* Ru2SiS4 [Fd-3m]: DFT-r2SCAN ΔEf -0.41 eV/atom